Calculated properties

* ordered In$_{0.25}$Ga$_{0.75}$As$_{0.625}$Sb$_{0.375}$ (space group P3m1, No. 156), Ge$_{\mathrm{Sb}}$ (next to 1 Ga and 3 In), 1/9 substitution: DFT (PBEsol) substitution energy -0.04 eV